DFT results

We ran ωB97X-D3(BJ) on gaseous Ru(acac)(CO)2⁺ (singlet, cation of: (acetylacetonato)dicarbonylruthenium) and found that its max. bond angle C-Ru-O is 171 ° and its bond angle ∠(O–Ru–O) is 93 °.
We ran PBEsol (partly with r²SCAN force constants) + T-matrix and Boltzmann transport on H substituting for P in InP (indium monophosphide) (neutral, H relaxed off-center, resembling a vacancy-interstitial pair) (remark: the same calculation in r2SCAN missed its lab check) and found that its k$_L$ (300 K, defect conc. 1e17 cm⁻³) is 50.5 W/(m·K), its lattice component of the thermal conductivity at 300 K with 1 × 10¹⁸ defects per cm³ is 46.3 W/(m·K), its κ$_{ph}$ (T = 300 K, n$_{def}$ = 1 × 10¹⁹ cm⁻³) is 31.7 W/(m·K), its 300 K lattice thermal conductivity at a defect density of 1E20 cm-3 is 15.1 W/(m·K) and its lattice thermal conductivity κ$_L$ (300 K, 1e21 defects/cm³) is 6.21 W/(m·K).
We ran ωB97M-V//r²SCAN+rVV10 on the reaction O-[C3H9Si]* + Ru(EtCp)2 → O-Ru(EtCp)* + [C3H9Si]EtCp (Ru(EtCp)2 = bis(ethylcyclopentadienyl)ruthenium) at a full inhibitor layer of (dimethylamino)trimethylsilane (bound by SiMe3(NMe2) + H* → SiC3H9* + C2H7N; 3.4 per nm²) on (2×1)-reconstructed Si(100) with each dimer capped by one OH and one H (OH groups all on the same side of the row) (cell footprint 1.18 nm²) (remark: not checked against measurements; crowded by its periodic images; from a constrained structure, not a true saddle) and found that its activation energy from the adsorbed state is 6.72 eV.
When the decomposition of surface-bound HCOOH to surface-bound HCOO and H on Mo(110) with 5.3 coadsorbed Br atoms per nm² (1.12 nm² of surface per periodic cell) is calculated with optB88-vdW//rev-vdW-DF2 (remark: not checked against measurements; the layer rearranges into a higher form than its reference, and a lower one may exist), the reaction energy with each species adsorbed separately is -1.12 eV.
We ran LAK + Boltzmann transport on hcp Ru(10-10) with one surface Ru vacancy per cell (cut with its top layer 0.78 Å above the next, 92 Å² surface cell) (remark: the same calculation in r2SCAN missed its lab check) and found that its diffuse scattering fraction 1 - p (0 for specular scattering) is 0.694, its ⟨Δρ·d⟩ per surface, average over current directions, thick film is 4.69 μΩ cm nm, its excess resistivity × film thickness per surface, thick-film limit, for current flow along [1$\bar{2}$10] is 6.08 μΩ cm nm, its excess resistivity × film thickness per surface, thick-film limit, for current flow along [0001] is 3.30 μΩ cm nm, its diffuse scattering cross-section per defect, σ$_{diff}$ is 21.9 Å² and its rise in ρd above the clean-surface value, normalised to one defect per nm² is 1.48 μΩ cm nm.
When Zr substituting for C in 4H-carborundum (RTA solution at 300 K, 4H lattice with 1·10²⁰ cm⁻³ Zr_C(k) centers, off-site geometry, q = +1, 1 unpaired electron each, ignoring phonon scattering by electrons and holes) is calculated with PBEsol (partly with r²SCAN force constants) + T-matrix and Boltzmann transport (remark: the same calculation in r2SCAN missed its lab check on dopants that give free carriers; the defect's scattering is probably a little low; leaves out scattering by the defect's spin or reorientation; from a small supercell, whose images affect the defect strongly), the frequency up to which the spectral thermal conductivity integrates to 50% of κ$_{lat}$ is 2.0 THz and the phonon MFP Λ at κ$_{cum}$/κ$_L$ = 50% is 2100 nm.
When the reaction [C6H5S]* + HfCl4 → Cl* + [C6H5S]HfCl3 at a full inhibitor layer of benzenethiol (bound by PhSH + OH* → C6H5S* + H2O; 4.2 per nm²), less one molecule per cell, on amorphous HfO2 with 6.7 OH per nm² (1.19 nm² cell) is calculated with optB88-vdW//r²SCAN+rVV10 (remark: not checked against measurements; one patch of a glass that a learned potential made), the energy of the separated products relative to the separated reactants is 0.23 eV.
When the reaction O-H* + CoCp2 → O-Co(C5H5)* + CpH (CoCp2 = bis(cyclopentadienyl)cobalt) on amorphous SiO2 with 4.1 OH per nm² (1.45 nm² cell, gas at 10 Pa) is calculated with transition-state theory on rev-vdW-DF2//r²SCAN+rVV10 (remark: this method missed its lab check on sticking probabilities; a spin crossing wasn't calculated; its electronic state is in doubt; one patch of a glass that a learned potential made; other bonds change too; the slab has a lower form), the base-10 logarithm of the per-site net rate in s⁻¹ at 150 °C, assuming no competing reactions is -7.2, the base-10 logarithm of the per-site net rate in s⁻¹ at 250 °C, assuming no competing reactions is -4.9, the base-10 logarithm of the per-site net rate in s⁻¹ at 350 °C, assuming no competing reactions is -3.3 and the base-10 logarithm of the per-site net rate in s⁻¹ at 450 °C, assuming no competing reactions is -2.2.
When splitting of chemisorbed SiHCl$_3$ into adsorbed SiCl$_3$ and a hydrogen adatom on Si-terminated C54-type TiSi$_2$(111) is calculated with harmonic transition-state theory on rev-vdW-DF2 (remark: this method missed its lab check on barriers; an earlier saddle may be higher; only an estimate, as no saddle converged), the log10 of the backward rate constant in site⁻¹ s⁻¹ at 300 °C and unit coverages is 6.3 and the log10 γ at 300 °C, γ = reaction probability per gas-surface collision is -0.7.
We ran r²SCAN+rVV10 on polar orthorhombic Hf$_{0.5}$Zr$_{0.5}$O$_2$ (space group 29) with cation-site Sc at 6.25% and compensating O vacancies on 1.56% of the O sublattice (one Hf$_{15}$Zr$_{15}$Sc$_2$O$_{63}$ quasi-random supercell as a single-domain (001) film, equibiaxial strain of -1%, Voigt axes set with 1 on the long axis and 3 on the polarization vector counted from the fluorite structure) and found that its piezoelectric tensor component e33 at fixed internal coordinates is 0.63 C/m2, its internal-strain term of e33 is -1.64 C/m2 and its clamped-ion elastic constant C33 is 444 GPa.
When a Si atom (bonded to 1 O at 1.65 Å and 3 Si at 2.32 to 2.39 Å; 1.7 Å from the defect's centre; 1.2 Å into the Si from the interface) at an O vacancy with added H (charge 0; spin moment 1 μB; 1.1 Å into the Si from the interface) in a stack of Si(001)–SiO$_2$ interface model 2 is calculated with r²SCAN ΔSCF on HSE06 geometries (remark: atoms' shifts narrowly missed their lab check; one small model of the interface; the mean of any spin-split line; the passivant doesn't stay bonded at the defect; the frozen core made Si's shifts 12% too large in test molecules), the Si 2p binding energy minus its mean over interior atoms of the silicon without the defect is 0.92 eV.
We ran r²SCAN+rVV10//rev-vdW-DF2 on the splitting of a C6 chain into CCCC and C2 (all adsorbed) on the (211) face of iridium (chain-C6: a chain of bare carbon atoms) (remark: the same calculation in rev-vdW-DF2 missed its lab check) and found that its intrinsic activation energy of the surface step, from the adsorbed reactant is 1.44 eV.
When wurtzite-structure AlN with 33.3% of its cation sites occupied by Gd ((0001) film, ε$_{xx}$ = ε$_{yy}$ = +1%, single SQS cell (Al$_{32}$Gd$_{16}$N$_{48}$)) is calculated with r2SCAN (remark: not checked against measurements), the unit-cell dimension a is 3.389 Å and the lattice constant c is 5.196 Å.
We ran r2SCAN on an O atom (bonded to 2 Ga and 1 Zn; 3.93 Å from the defect) at interstitial H (charge -1; as H on metal; nearest metals In at 1.8 Å, In at 2.8 Å, Ga at 3.0 Å, Zn at 3.2 Å and In at 3.3 Å) in InGaZnO$_4$ (amorphous, low density, 5.24 g/cm³) (remark: such values missed their lab check; a learned potential made the glass; usually not the lowest form at this charge; includes a lasting rearrangement of the glass) and found that its ¹⁷O NMR quadrupolar coupling parameter C_Q is 5.27 MHz and its EFG asymmetry parameter η is 0.64.
When one Ti atom on free-standing monolayer h-BN with a four-atom hole (one N and its three neighbours) whose 6 rim atoms each carry one H is calculated with HSE06+rVV10 on r²SCAN+rVV10 geometries (remark: the same calculation in r2SCAN+rVV10 missed its lab check), the depth of the deepest binding site below the free-atom energy (positive if bound) is 0.77 eV, the energy at the top of the pass-through barrier, relative to the atom far from the sheet is 0.42 eV, the lowest-energy-site energy with respect to an adatom on the pristine monolayer is -0.07 eV and the energy at the top of the pass-through path measured from the adatom state on the pristine monolayer is 1.11 eV.
We ran r²SCAN+rVV10 on wurtzite-structure AlN with 16.7% of its cation sites occupied by Er (zero stress, one Al$_{40}$Er$_8$N$_{48}$ special quasirandom structure (SQS), single-domain) (remark: not checked against measurements) and found that its e$_{33}$ is 1.79 C/m2, its e$_{31}$ is -0.71 C/m2, its e$_{15}$ is -0.36 C/m2 and its effective piezoelectric stress coefficient e$_{31}$,f of a clamped film is -1.45 C/m2.